Relaxed structures from a DFT study of a Ga vacancy near the interface of Al2O3 on As-terminated In0.5Ga0.5As(001)

They can include metastable forms and reference structures, such as a clean host or a free molecule. Learned potentials proposed many of the starting structures, and made any amorphous part.

A periodic cell (Al58As56Ga23H4In24O81, charge -1), relaxed in r2SCAN:
246
Lattice="11.849 0 0 0 11.7451 0 -0.5169 -0.4714 31.2563" pbc="T T T"
As 0.953 0.752 0.233
As 7.946 2.079 0.23
As 4.142 4.704 0.196
As 8.136 7.746 0.261
As 10.679 4.85 0.403
H 5.251 5.73 0.372
As 0.698 6.523 0.495
As 3.493 9.366 0.635
As 9.623 9.708 0.637
In -0.015 2.774 1.58
In 5.812 8.73 1.573
Ga 2.674 11.479 1.615
In 5.742 2.952 1.699
Ga 8.547 0.017 1.752
Ga 2.648 5.723 1.907
Ga 9.031 5.948 1.866
In 11.713 8.625 1.9
As 4.134 1.312 3.025
As 10.112 1.399 3.113
As 7.416 4.428 3.12
As 4.212 7.192 3.189
As 7.283 10.186 3.216
As 1.45 4.135 3.314
As 1.422 10.144 3.317
As 10.162 7.293 3.524
Ga 8.728 2.845 4.594
In 5.692 -0.067 4.663
Ga 2.888 2.742 4.695
In 5.747 5.727 4.716
Ga 2.838 8.643 4.689
In 11.621 11.642 4.689
In 11.753 5.665 4.807
Ga 8.683 8.764 4.787
As 1.459 1.321 6.136
As 7.365 1.377 6.095
As 4.163 10.149 6.145
As 4.213 4.207 6.194
As 10.062 4.237 6.177
As 1.493 7.2 6.196
As 7.319 7.24 6.178
As 10.071 10.199 6.217
Ga 8.71 -0.068 7.634
In -0.116 2.811 7.639
Ga 2.824 5.7 7.648
Ga 8.711 5.764 7.625
In 11.714 8.697 7.646
Ga 2.805 11.6 7.618
In 5.831 2.789 7.69
In 5.735 8.693 7.674
As 4.192 1.292 9.095
As 10.108 1.356 9.09
As 1.463 4.265 9.126
As 7.383 4.323 9.144
As 4.155 7.184 9.1
As 10.106 7.206 9.085
As 1.446 10.192 9.114
As 7.357 10.186 9.097
Ga 2.675 8.568 10.549
Ga 8.756 8.716 10.53
In -0.146 -0.077 10.606
In 5.792 -0.115 10.632
Ga 2.936 2.836 10.587
Ga 8.799 2.851 10.563
In 5.621 5.631 10.637
In -0.093 5.822 10.614
As 7.367 7.147 11.944
As 7.428 1.421 12.04
As 4.126 10.064 12.002
As 10.102 10.185 12.044
As 1.47 1.417 12.051
As 10.169 4.268 12.081
As 1.574 7.093 12.117
As 4.011 4.325 12.183
In 6.134 8.998 13.246
Ga 2.776 -0.17 13.439
In -0.121 8.593 13.361
Ga 8.907 0.088 13.495
In 5.747 2.868 13.452
Ga 8.679 5.677 13.473
In 0.091 3.028 13.655
As 4.146 1.28 14.844
As 10.019 7.145 14.847
As 1.415 10.103 14.853
As 7.522 10.398 14.934
As 3.173 6.248 15.04
As 10.298 1.474 15.139
As 7.247 4.381 15.063
As 1.538 4.384 15.586
Ga 2.682 8.464 16.262
Ga 8.739 8.706 16.266
Ga 8.656 2.881 16.425
In 5.544 11.458 16.377
Ga 2.812 2.387 16.619
In 5.285 5.569 16.556
In 11.411 5.822 16.639
In -0.109 11.44 16.601
As 6.494 7.845 17.397
H 8.443 0.232 17.682
As 7.329 1.26 17.747
As 0.574 8.008 17.668
As 4.556 9.416 17.716
As 2.088 0.419 17.863
As 10.467 9.492 17.941
As 4.625 3.304 17.976
As 9.886 4.459 18.282
H 0.868 7.738 19.131
Al 2.957 3.952 19.455
O 1.364 4.677 19.74
O 9.584 -0.211 19.753
O 6.828 5.904 19.814
Al 6.858 7.846 19.829
Al -0.211 3.756 19.857
O -0.018 1.97 19.968
Al 8.578 5.704 19.97
Al 1.546 1.05 20.11
O 6.897 9.632 20.104
Al 7.496 1.708 20.171
O 4.556 0.385 20.278
O 8.723 7.487 20.382
Al 10.398 1.058 20.517
O 9.135 2.336 20.541
O 3.777 5.191 20.544
Al 8.323 10.645 20.479
Al 4.527 2.043 20.582
O 2.685 2.498 20.689
O 6.175 2.794 20.693
Al 5.641 10.863 20.654
Al 5.435 5.765 20.874
O 7.148 0.151 20.986
Al 2.096 5.859 21.034
O 5.415 7.538 21.057
O 1.101 -0.105 21.324
O 2.601 7.537 21.408
O 11.121 3.874 21.59
O 8.708 4.962 21.601
O 0.361 6.394 21.607
Al 9.813 8.238 21.638
O -0.335 8.894 21.848
O 9.097 9.862 21.866
Al 9.317 3.335 22.023
Al 4.116 8.337 21.994
O 4.72 10.056 22.007
O 10.481 0.732 22.294
O 4.423 2.679 22.424
Al 6.172 3.324 22.436
O 6.211 5.14 22.397
Al 1.053 7.856 22.396
Al 0.619 10.4 22.388
O 1.973 4.755 22.478
Al 2.7 3.163 22.637
Al 0.177 4.981 22.627
O 7.796 2.566 22.676
Al 7.896 5.907 22.908
O 9.268 7.162 22.975
O 1.907 9.401 23.042
Al 9.71 10.852 23.204
Al 11.402 1.845 23.334
O 1.226 2.428 23.284
Al 4.776 10.989 23.574
O 5.875 0.748 23.748
O 10.097 3.005 23.679
O 4.089 7.73 23.702
O 11.379 10.716 23.832
O 8.453 0.018 24.014
Al 7.457 1.478 24.015
O 3.514 0.524 24.101
O 1.225 7.291 24.092
O 7.075 7.069 24.215
O 6.09 3.156 24.299
O 11.43 5.174 24.311
Al 4.618 1.956 24.407
O 8.297 4.865 24.378
O 6.115 10.007 24.362
O 9.036 9.431 24.52
O 3.217 3.291 24.583
Al 8.799 7.71 24.613
Al 2.569 8.566 24.559
Al 5.379 7.187 24.768
O 3.75 9.976 24.842
Al 9.943 4.302 24.894
O -0.028 1.4 25.007
Al 7.697 10.439 24.953
Al 6.662 4.624 25.091
Al 1.534 2.401 25.175
O 5.104 5.483 25.253
Al 0.818 6.059 25.317
Al -0.144 -0.285 25.397
Al 3.005 -0.288 25.66
O 7.885 1.665 25.806
Al 3.593 4.606 25.779
O 2.483 5.905 25.93
O 1.344 10.743 25.936
O 9.564 6.962 25.951
Al 5.301 9.848 25.983
O 4.927 1.972 26.247
O 0.984 3.704 26.208
O 2.446 1.31 26.269
O 5.313 8.088 26.303
O 2.232 8.439 26.32
O 9.85 3.457 26.442
O 10.309 0.039 26.481
Al 9.514 1.666 26.596
O 7.093 10.249 26.591
O 6.81 4.092 26.741
Al 6.54 2.328 26.756
O 0.298 6.699 26.895
O 4.403 11.117 26.868
Al 10.59 7.537 27.232
O 11.14 9.241 27.261
Al 1.135 9.554 27.342
O 3.501 3.855 27.433
Al 3.493 2.035 27.521
Al 2.144 6.978 27.469
Al 1.102 3.66 27.952
Al 5.203 7.616 28.038
Al 10.615 10.815 27.986
O 3.832 6.526 28.244
Al 9.688 3.706 28.296
Al 6.753 4.846 28.335
Al 7.678 10.015 28.255
O 9.371 1.931 28.366
O 6.888 2.018 28.421
O 6.587 6.581 28.417
O 8.397 8.463 28.37
O 0.454 11.124 28.377
O 1.841 2.131 28.599
Al 4.741 11.22 28.634
O 11.352 4.101 28.664
O 1.681 5.289 28.689
O 1.77 8.441 28.66
O 9.037 11.112 28.712
O 8.46 4.909 28.755
O 10.342 6.751 28.828
O 4.699 9.158 28.766
O 4.443 1.339 28.891
Al 3.614 4.886 28.963
O 6.534 11.171 29.006
Al 8.44 6.859 29.097
Al 7.991 0.806 29.203
O 5.418 4.096 29.198
O 2.966 11.034 29.169
Al 1.546 0.461 29.343
Al -0.09 5.722 29.354
Al 3.059 9.273 29.581
Al 5.66 2.356 29.698
H 9.544 9.428 30.466

A periodic cell (Al58As56Ga23H4In24O81, charge -1), relaxed in r2SCAN:
246
Lattice="11.849 0 0 0 11.7451 0 -0.5169 -0.4714 31.2563" pbc="T T T"
As 0.967 0.748 0.241
As 7.943 2.069 0.217
As 4.157 4.706 0.198
As 8.152 7.75 0.263
As 10.714 4.87 0.412
H 5.271 5.73 0.352
As 0.732 6.544 0.505
As 3.514 9.368 0.634
As 9.646 9.711 0.635
In 0.01 2.781 1.583
In 5.834 8.733 1.579
Ga 2.698 11.482 1.618
In 5.769 2.957 1.708
Ga 8.569 0.02 1.754
Ga 2.681 5.733 1.92
Ga 9.057 5.959 1.873
In 11.736 8.64 1.913
As 4.162 1.314 3.031
As 10.139 1.402 3.116
As 7.449 4.433 3.126
As 4.249 7.198 3.204
As 7.313 10.186 3.221
As 1.482 4.136 3.316
As 1.455 10.153 3.328
As 10.191 7.298 3.533
Ga 8.763 2.85 4.604
In 5.727 -0.062 4.669
Ga 2.922 2.747 4.706
In 5.791 5.734 4.732
Ga 2.873 8.653 4.705
In 11.656 11.652 4.702
In -0.057 5.67 4.811
Ga 8.717 8.77 4.8
As 7.402 1.379 6.102
As 1.498 1.325 6.153
As 4.252 4.212 6.203
As 10.108 4.24 6.185
As 1.531 7.201 6.204
As 7.37 7.241 6.2
As 4.207 10.156 6.161
As 10.114 10.198 6.23
Ga 8.752 -0.065 7.641
Ga 8.779 5.773 7.648
Ga 2.849 11.605 7.641
In -0.069 2.821 7.658
In 5.864 2.784 7.701
Ga 2.875 5.714 7.659
In -0.101 8.684 7.668
In 5.781 8.696 7.694
As 4.24 1.291 9.125
As 10.153 1.356 9.098
As 1.514 4.282 9.139
As 7.433 4.322 9.133
As 4.2 7.191 9.123
As 10.166 7.197 9.145
As 1.501 10.168 9.122
As 7.421 10.18 9.109
In 5.834 -0.16 10.644
In -0.093 -0.095 10.59
Ga 2.979 2.855 10.602
Ga 8.848 2.869 10.559
In 5.706 5.645 10.634
Ga 2.741 8.581 10.603
Ga 8.793 8.716 10.579
In -0.004 5.822 10.683
As 1.501 1.413 12.022
As 7.48 1.402 12.007
As 7.37 7.206 11.99
As 4.232 10.021 12.037
As 10.223 4.249 12.1
As 10.19 10.168 12.072
As 4.071 4.37 12.184
As 1.676 7.09 12.204
Ga 2.861 -0.162 13.349
In 5.783 2.846 13.377
Ga 8.759 5.756 13.406
In -0.044 8.573 13.432
Ga 8.912 0.039 13.463
In 5.921 8.697 13.584
In 0.087 2.929 13.687
As 4.151 1.311 14.798
As 10.066 7.15 14.908
As 1.489 10.21 14.859
As 7.532 10.359 14.87
As 7.407 4.316 14.979
As 10.279 1.405 15.113
As 1.654 4.294 15.319
As 4.694 7.506 15.761
In 5.755 -0.047 16.283
Ga 8.856 8.835 16.276
Ga 8.824 2.936 16.442
In 5.371 5.091 16.439
Ga 2.617 2.336 16.481
In -0.227 5.706 16.49
Ga 2.814 9.103 16.623
In -0.109 11.465 16.591
As 6.369 8.262 17.441
As 0.73 7.972 17.616
H 8.525 0.349 17.727
As 7.438 1.402 17.736
As 2.088 0.389 17.894
As 4.48 3.133 17.925
As 10.611 9.468 17.986
As 4.665 10.062 18.037
As 9.96 4.542 18.242
H 0.995 7.705 19.087
Al 2.914 3.931 19.449
O 1.333 4.668 19.73
O 6.798 5.89 19.735
O 9.549 -0.262 19.758
Al -0.234 3.731 19.847
Al 8.563 5.686 19.935
Al 6.81 7.805 19.863
O -0.035 1.942 19.956
Al 1.551 1.037 20.142
O 6.894 9.563 20.134
Al 7.444 1.732 20.164
O 8.681 7.462 20.366
O 4.373 0.393 20.493
Al 10.371 1.023 20.499
O 9.109 2.312 20.523
O 3.754 5.17 20.501
Al 8.249 10.644 20.49
Al 5.488 10.809 20.487
Al 4.465 2.041 20.712
O 2.652 2.528 20.713
O 6.105 2.809 20.694
O 7.025 0.142 20.843
Al 5.417 5.716 20.832
Al 2.064 5.851 21.014
O 5.383 7.481 21.048
O 1.069 -0.11 21.343
O 2.574 7.521 21.392
O 11.097 3.86 21.579
O 8.676 4.943 21.569
O 0.327 6.385 21.587
Al 9.772 8.237 21.621
O 11.475 8.883 21.84
O 9.052 9.858 21.865
Al 9.297 3.316 22.003
Al 4.095 8.301 21.988
O 4.69 10.001 21.966
O 10.452 0.718 22.282
Al 6.156 3.328 22.447
O 6.198 5.132 22.365
Al 1.02 7.843 22.385
Al 0.586 10.384 22.389
O 4.391 2.717 22.467
O 1.948 4.771 22.474
O 7.767 2.54 22.642
Al 0.148 4.977 22.614
Al 2.665 3.191 22.684
Al 7.878 5.892 22.891
O 9.237 7.151 22.957
O 1.87 9.381 23.033
Al 9.683 10.835 23.201
Al 11.373 1.83 23.326
O 1.188 2.441 23.291
Al 4.753 10.981 23.509
O 5.85 0.753 23.717
O 10.065 2.988 23.665
O 4.059 7.701 23.695
O 11.348 10.702 23.83
O 8.423 0.007 23.998
Al 7.433 1.471 24.006
O 3.494 0.518 24.079
O 1.196 7.274 24.078
O 7.05 7.044 24.209
O 6.088 3.153 24.299
O 11.405 5.159 24.3
O 6.087 10.008 24.331
Al 4.597 1.946 24.403
O 8.28 4.85 24.358
Al 2.542 8.553 24.547
O 9.008 9.417 24.509
O 3.183 3.29 24.59
Al 8.775 7.696 24.604
Al 5.352 7.169 24.76
O 3.723 9.964 24.81
Al 9.922 4.285 24.883
Al 7.667 10.426 24.934
O -0.058 1.383 24.999
Al 6.652 4.623 25.096
Al 1.496 2.39 25.182
O 5.084 5.466 25.251
Al 0.791 6.048 25.309
Al -0.168 -0.302 25.394
Al 2.986 -0.3 25.635
O 7.863 1.653 25.796
Al 3.571 4.598 25.786
O 2.455 5.89 25.924
O 9.545 6.949 25.94
Al 5.27 9.839 25.949
O 1.324 10.732 25.926
O 4.907 1.969 26.236
O 0.947 3.689 26.212
O 2.426 1.298 26.255
O 5.288 8.079 26.286
O 2.21 8.427 26.309
O 9.825 3.444 26.431
O 10.283 0.023 26.473
Al 9.492 1.651 26.588
O 7.066 10.23 26.57
O 6.801 4.085 26.741
Al 6.521 2.321 26.75
O 4.38 11.105 26.845
O 0.275 6.691 26.882
Al 10.568 7.524 27.228
O 11.123 9.229 27.251
Al 1.118 9.544 27.335
O 3.475 3.842 27.432
Al 3.469 2.021 27.515
Al 2.116 6.965 27.463
Al 1.078 3.649 27.955
Al 5.18 7.604 28.023
Al 10.593 10.799 27.979
O 3.81 6.511 28.231
Al 7.657 9.998 28.234
Al 9.665 3.692 28.285
Al 6.736 4.838 28.337
O 8.388 8.448 28.349
O 9.349 1.917 28.356
O 6.867 2.003 28.412
O 6.567 6.574 28.414
O 0.43 11.114 28.37
O 1.82 2.116 28.59
Al 4.721 11.202 28.613
O 11.326 4.084 28.665
O 1.656 5.275 28.69
O 1.752 8.43 28.652
O 4.679 9.146 28.75
O 9.014 11.096 28.7
O 8.442 4.896 28.758
O 10.326 6.738 28.826
O 4.424 1.323 28.878
Al 3.591 4.876 28.962
O 6.514 11.155 28.985
Al 8.427 6.852 29.098
O 2.945 11.018 29.149
Al 7.967 0.787 29.193
O 5.399 4.08 29.186
Al 1.528 0.445 29.336
Al -0.12 5.699 29.378
Al 3.043 9.26 29.573
Al 5.64 2.339 29.692
H 9.57 9.426 30.464

A periodic cell (Al58As56Ga23H4In24O81, charge -1), relaxed in r2SCAN:
246
Lattice="11.849 0 0 0 11.7451 0 -0.5169 -0.4714 31.2563" pbc="T T T"
As 0.958 0.782 0.243
As 7.932 2.094 0.218
As 4.156 4.747 0.213
As 8.141 7.78 0.271
As 10.721 4.926 0.427
H 5.267 5.775 0.359
As 0.744 6.594 0.524
As 3.502 9.409 0.65
As 9.632 9.743 0.648
In 0.001 2.818 1.586
In 5.824 8.768 1.592
Ga 2.686 11.526 1.63
In 5.754 3.004 1.722
Ga 8.557 0.055 1.769
Ga 2.677 5.764 1.942
Ga 9.048 6.006 1.885
In 11.736 8.698 1.929
As 4.139 1.362 3.052
As 10.128 1.446 3.129
As 7.433 4.483 3.142
As 4.227 7.251 3.223
As 7.301 10.222 3.24
As 1.474 4.157 3.335
As 1.438 10.227 3.357
As 10.195 7.341 3.539
Ga 8.748 2.898 4.611
In 5.705 -0.019 4.675
In 5.762 5.787 4.747
Ga 2.846 8.71 4.724
In 11.649 -0.009 4.755
Ga 2.887 2.763 4.758
In -0.053 5.713 4.815
Ga 8.729 8.817 4.809
As 7.38 1.425 6.099
As 4.206 4.267 6.221
As 10.103 4.292 6.184
As 1.51 7.258 6.221
As 7.358 7.296 6.193
As 4.15 10.243 6.181
As 1.456 1.393 6.286
As 10.123 10.239 6.253
Ga 8.751 -0.007 7.627
Ga 8.777 5.822 7.627
In 5.788 8.812 7.64
In 5.817 2.821 7.684
Ga 2.836 5.769 7.684
In -0.099 8.729 7.728
In -0.109 2.963 7.776
Ga 2.783 11.594 7.772
As 4.288 7.207 9.046
As 10.162 1.361 9.121
As 7.487 4.282 9.076
As 10.107 7.254 9.142
As 7.37 10.294 9.089
As 4.153 1.421 9.159
As 1.382 4.564 9.299
As 1.569 10.015 9.303
In 5.901 5.763 10.493
Ga 8.732 8.793 10.526
In -0.087 -0.136 10.59
In 5.81 -0.015 10.618
Ga 8.851 2.858 10.589
Ga 2.776 2.959 10.581
Ga 3.06 8.361 10.842
In -0.119 6.186 11.008
As 1.437 1.454 12.021
As 4.214 4.436 11.999
As 7.401 7.263 12.001
As 4.313 10.121 12.023
As 10.101 10.204 12.038
As 7.394 1.501 12.068
As 10.196 4.264 12.092
As 2.722 6.325 12.756
In -0.17 8.33 13.103
Ga 2.804 -0.168 13.286
Ga 8.695 5.686 13.419
Ga 8.801 0.019 13.498
In 5.734 2.888 13.621
In 5.863 8.679 13.598
In -0.045 2.885 13.711
As 1.354 10.055 14.56
As 4.049 7.069 14.742
As 4.09 1.235 14.823
As 10.06 7.076 14.849
As 7.5 10.269 14.914
As 10.186 1.343 15.135
As 7.339 4.392 15.082
As 1.56 4.219 15.28
Ga 2.808 8.786 16.081
Ga 8.845 8.697 16.273
In 5.621 11.485 16.32
Ga 2.627 2.365 16.507
Ga 8.718 2.878 16.478
In 5.451 5.598 16.548
In 11.572 5.64 16.472
In -0.085 11.352 16.483
As 0.766 7.891 17.43
As 6.512 7.9 17.418
H 8.421 0.261 17.718
As 7.314 1.296 17.747
As 4.567 9.532 17.735
As 2.11 0.33 17.791
As 4.508 3.364 17.8
As 10.665 9.373 17.904
As 9.931 4.497 18.246
H 1.196 7.692 18.874
Al 2.95 3.942 19.417
O 9.598 -0.286 19.724
O 1.355 4.653 19.732
Al -0.215 3.722 19.829
O 6.827 5.884 19.797
Al 6.856 7.831 19.834
O -0.029 1.93 19.916
Al 8.582 5.69 19.947
Al 1.533 0.995 20.038
O 6.89 9.614 20.117
Al 7.456 1.711 20.162
O 4.533 0.364 20.271
O 8.717 7.472 20.376
Al 10.386 1.015 20.475
O 9.118 2.295 20.513
O 3.773 5.162 20.528
Al 8.309 10.635 20.478
Al 4.488 2.006 20.627
O 2.685 2.467 20.624
Al 5.622 10.838 20.629
O 6.119 2.788 20.677
Al 5.429 5.742 20.852
O 7.13 0.144 20.961
Al 2.085 5.835 21.014
O 5.407 7.513 21.051
O 1.098 -0.131 21.288
O 2.593 7.511 21.397
O 11.118 3.832 21.568
O 8.707 4.94 21.581
O 0.347 6.375 21.589
Al 9.805 8.221 21.631
O -0.346 8.876 21.839
O 9.082 9.843 21.861
Al 9.307 3.304 21.992
Al 4.106 8.314 21.986
O 4.708 10.036 21.997
O 10.472 0.708 22.262
O 4.392 2.654 22.427
Al 6.151 3.313 22.426
O 6.204 5.122 22.379
Al 1.043 7.836 22.38
Al 0.613 10.383 22.364
O 1.956 4.737 22.464
O 7.772 2.544 22.641
Al 0.158 4.959 22.602
Al 2.68 3.156 22.656
Al 7.891 5.883 22.892
O 9.257 7.142 22.968
O 1.898 9.384 23.026
Al 9.703 10.83 23.193
Al 11.387 1.821 23.311
O 1.213 2.401 23.278
Al 4.764 10.97 23.564
O 5.861 0.735 23.73
O 10.077 2.977 23.654
O 4.078 7.712 23.695
O 11.374 10.705 23.815
O 8.445 0.001 24.001
Al 7.447 1.461 23.993
O 3.504 0.505 24.096
O 1.213 7.276 24.076
O 7.062 7.043 24.21
O 6.075 3.145 24.284
O 11.418 5.15 24.291
Al 4.605 1.938 24.403
O 8.286 4.841 24.361
O 6.105 9.995 24.356
Al 2.554 8.551 24.549
O 9.026 9.413 24.511
O 3.198 3.279 24.577
Al 8.786 7.69 24.607
Al 5.366 7.17 24.763
O 3.737 9.957 24.835
Al 9.931 4.275 24.87
Al 7.689 10.424 24.947
O -0.055 1.383 24.994
Al 6.65 4.613 25.08
Al 1.508 2.381 25.174
O 5.088 5.466 25.246
Al 0.8 6.047 25.3
Al -0.158 -0.303 25.385
Al 2.993 -0.306 25.654
O 7.87 1.652 25.787
Al 3.577 4.592 25.777
O 2.462 5.885 25.922
O 1.329 10.729 25.933
O 9.548 6.948 25.951
Al 5.291 9.832 25.976
O 4.913 1.963 26.237
O 0.959 3.68 26.208
O 2.432 1.294 26.261
O 5.303 8.072 26.299
O 2.215 8.423 26.311
O 9.837 3.439 26.422
O 10.292 0.016 26.469
Al 9.502 1.646 26.577
O 7.085 10.232 26.585
Al 6.528 2.317 26.743
O 6.801 4.082 26.732
O 0.283 6.687 26.875
O 4.394 11.102 26.86
Al 10.579 7.516 27.233
O 11.128 9.223 27.26
Al 1.121 9.539 27.338
O 3.484 3.842 27.429
Al 3.475 2.023 27.516
Al 2.118 6.961 27.462
Al 1.078 3.648 27.952
Al 5.184 7.599 28.035
Al 10.6 10.798 27.979
O 3.81 6.509 28.235
O 9.354 1.917 28.347
Al 9.668 3.692 28.268
Al 6.737 4.832 28.331
Al 7.665 9.999 28.252
O 6.873 2.001 28.406
O 6.57 6.568 28.426
O 8.389 8.449 28.369
O 0.434 11.113 28.378
O 1.826 2.119 28.592
Al 4.726 11.206 28.628
O 11.326 4.077 28.668
O 1.654 5.268 28.697
O 1.758 8.429 28.656
O 9.023 11.1 28.706
O 8.445 4.89 28.755
O 10.332 6.731 28.832
O 4.682 9.142 28.763
O 4.429 1.326 28.884
Al 3.591 4.874 28.962
O 6.521 11.157 29
Al 8.43 6.848 29.103
Al 7.977 0.794 29.194
O 5.4 4.078 29.189
O 2.948 11.023 29.155
Al 1.53 0.451 29.338
Al -0.126 5.685 29.403
Al 3.042 9.264 29.58
Al 5.65 2.339 29.688
H 9.551 9.464 30.476

A periodic cell (Al58As56Ga23H4In24O81, net moment 1 μB), relaxed in r2SCAN:
246
Lattice="11.849 0 0 0 11.7451 0 -0.5169 -0.4714 31.2563" pbc="T T T"
As 0.926 0.729 0.226
As 7.953 2.063 0.242
As 4.141 4.709 0.216
As 8.12 7.743 0.256
As 10.652 4.837 0.411
H 5.254 5.728 0.411
As 0.674 6.507 0.513
As 3.464 9.343 0.637
As 9.606 9.701 0.644
In 11.805 2.753 1.572
In 5.788 8.718 1.568
Ga 2.646 11.46 1.61
In 5.728 2.931 1.699
Ga 8.528 0.002 1.758
Ga 2.627 5.719 1.917
Ga 9.007 5.94 1.866
In 11.69 8.613 1.905
As 4.106 1.296 3.019
As 10.087 1.386 3.121
As 7.393 4.416 3.119
As 4.191 7.188 3.199
As 7.254 10.173 3.216
As 1.418 4.117 3.305
As 1.398 10.133 3.32
As 10.133 7.282 3.527
Ga 8.693 2.831 4.591
Ga 2.852 2.726 4.681
In 5.722 5.711 4.71
Ga 2.815 8.641 4.694
In 11.589 11.622 4.686
In 5.657 11.661 4.656
In 11.722 5.644 4.796
Ga 8.65 8.751 4.781
As 1.426 1.305 6.132
As 7.32 1.365 6.093
As 4.179 4.189 6.179
As 10.019 4.23 6.177
As 1.467 7.181 6.182
As 7.284 7.23 6.176
As 4.132 10.153 6.165
As 10.036 10.181 6.213
Ga 8.66 -0.09 7.613
In 11.68 2.781 7.61
Ga 2.817 5.697 7.616
Ga 8.669 5.756 7.623
In 11.674 8.66 7.621
Ga 2.763 11.605 7.635
In 5.761 2.754 7.682
In 5.714 8.691 7.674
As 10.061 1.329 9.067
As 1.417 4.275 9.075
As 7.304 4.302 9.121
As 4.125 7.173 9.104
As 10.05 7.21 9.085
As 1.412 10.143 9.093
As 7.324 10.186 9.104
As 4.148 1.287 9.154
In 11.65 -0.141 10.548
Ga 2.745 2.796 10.545
Ga 8.719 2.82 10.501
In 5.717 5.776 10.642
In 11.668 5.752 10.551
Ga 2.744 8.636 10.56
Ga 8.693 8.71 10.556
In 5.714 11.534 10.676
As 1.394 1.355 12.004
As 7.366 1.383 11.981
As 10.092 4.225 11.989
As 1.434 7.154 12.033
As 7.314 7.281 12.045
As 4.145 4.191 12.128
As 4.18 9.938 12.095
As 10.091 10.157 12.05
Ga 8.674 5.705 13.347
Ga 2.786 11.539 13.317
Ga 8.739 -0.027 13.451
In -0.173 2.815 13.534
In -0.186 8.589 13.48
In 5.869 2.805 13.579
In 5.623 8.383 13.84
As 2.99 5.587 13.864
As 4.186 1.184 14.768
As 1.361 10.248 14.822
As 7.406 10.223 14.821
As 9.964 7.122 14.876
As 7.285 4.523 15.006
As 10.026 1.47 15.069
As 1.401 4.136 15.183
In 5.172 6.061 15.842
In 5.777 -0.167 16.331
Ga 8.681 8.735 16.299
In 11.479 -0.235 16.446
Ga 2.904 2.444 16.402
Ga 8.673 3.09 16.46
In -0.22 5.897 16.486
Ga 2.541 9.914 16.979
As 4.527 3.838 17.532
As 6.433 7.915 17.48
As 0.69 8.18 17.649
As 1.869 0.506 17.715
H 8.448 0.495 17.734
As 7.319 1.511 17.746
As 10.46 9.518 17.914
As 4.815 9.754 17.99
As 10.065 4.577 18.235
H 0.81 7.803 19.117
Al 3.049 3.992 19.345
O 9.596 -0.182 19.738
O 1.437 4.682 19.743
O 6.924 5.881 19.804
O 0.035 1.972 19.925
Al -0.125 3.763 19.863
Al 6.936 7.82 19.875
Al 8.68 5.713 19.966
Al 1.609 1.038 20.054
Al 7.452 1.765 20.182
O 6.987 9.578 20.172
O 4.453 0.324 20.363
O 2.794 2.465 20.377
O 8.804 7.486 20.374
Al 10.415 1.099 20.479
O 9.13 2.37 20.508
O 3.845 5.149 20.541
Al 8.336 10.68 20.48
Al 5.591 10.772 20.506
O 6.045 2.777 20.706
Al 4.454 1.935 20.801
Al 5.502 5.729 20.832
O 7.091 0.16 20.855
Al 2.16 5.838 21.02
O 5.475 7.493 21.059
O 1.171 -0.098 21.285
O 2.655 7.518 21.388
O 11.183 3.846 21.601
O 8.774 4.974 21.606
O 0.397 6.397 21.577
Al 9.857 8.263 21.636
O -0.286 8.905 21.812
O 9.153 9.898 21.849
Al 9.34 3.333 22.016
Al 4.175 8.3 21.99
O 4.759 10.01 21.984
O 10.523 0.788 22.262
Al 6.156 3.333 22.448
O 6.251 5.128 22.381
Al 1.1 7.862 22.36
Al 0.671 10.411 22.353
O 4.343 2.69 22.491
O 2.003 4.81 22.517
O 7.785 2.565 22.623
Al 0.19 5.016 22.624
Al 2.738 3.312 22.936
Al 7.929 5.911 22.907
O 9.299 7.179 22.968
O 1.948 9.405 23.015
Al 9.752 10.884 23.18
Al 11.43 1.89 23.328
O 1.266 2.468 23.355
Al 4.807 10.977 23.533
O 5.895 0.768 23.703
O 10.097 3.021 23.681
O 4.118 7.712 23.703
O 11.418 10.738 23.789
O 8.484 0.039 23.984
Al 7.48 1.491 23.995
O 3.549 0.518 24.119
O 1.244 7.31 24.066
O 7.102 7.082 24.202
O 6.098 3.16 24.296
O -0.393 5.181 24.316
O 8.308 4.865 24.38
O 6.151 10.035 24.351
Al 4.654 1.927 24.458
Al 2.598 8.573 24.542
O 9.076 9.451 24.509
Al 8.827 7.731 24.604
O 3.257 3.32 24.688
Al 5.414 7.194 24.772
O 3.784 9.967 24.827
Al 9.958 4.32 24.906
Al 7.737 10.458 24.941
O -0.04 1.39 25.002
Al 6.683 4.619 25.108
Al 1.501 2.365 25.264
O 5.134 5.495 25.279
Al 0.817 6.12 25.309
Al -0.135 -0.303 25.379
Al 3.033 -0.31 25.663
O 7.904 1.668 25.792
Al 3.632 4.642 25.861
O 2.466 5.888 25.939
O 9.589 6.962 25.934
O 1.36 10.732 25.913
Al 5.339 9.856 25.969
O 2.472 1.285 26.296
O 4.96 1.951 26.271
O 0.965 3.655 26.28
O 5.347 8.099 26.304
O 2.251 8.429 26.305
O 9.861 3.463 26.447
O 10.32 0.028 26.469
Al 9.54 1.665 26.586
O 7.133 10.259 26.577
Al 6.573 2.313 26.777
O 6.82 4.079 26.754
O 0.301 6.72 26.896
O 4.424 11.096 26.873
Al 10.582 7.548 27.242
O 11.156 9.246 27.252
Al 1.15 9.546 27.326
O 3.531 3.848 27.475
Al 2.145 6.975 27.475
Al 3.511 2.025 27.553
Al 1.104 3.647 28.011
Al 5.215 7.614 28.037
Al 10.641 10.818 27.983
O 3.846 6.512 28.23
Al 7.713 10.004 28.241
Al 9.7 3.697 28.304
O 8.434 8.446 28.338
O 9.393 1.918 28.359
O 6.917 2.008 28.438
Al 6.765 4.84 28.35
O 6.598 6.576 28.417
O 0.483 11.124 28.361
O 1.869 2.122 28.634
O 1.784 8.439 28.65
Al 4.764 11.199 28.642
O 11.354 4.092 28.708
O 1.684 5.293 28.709
O 9.066 11.099 28.718
O 8.473 4.904 28.758
O 10.352 6.747 28.833
O 4.709 9.146 28.782
O 4.474 1.323 28.905
Al 3.63 4.888 28.997
O 6.563 11.15 29
Al 8.452 6.852 29.098
Al 8.015 0.786 29.212
O 5.441 4.088 29.228
O 2.987 11.028 29.183
Al 1.562 0.445 29.356
Al -0.086 5.724 29.372
Al 3.065 9.266 29.586
Al 5.685 2.343 29.713
H 9.526 9.433 30.475
